Simulation summary

a (0 1 0)-oriented monoclinic Ga₂AlAsTe₃ surface in #8 (thickness t = 10.2 Å) was studied in r²SCAN, where its surface energy γ equals 0.40 J m-2.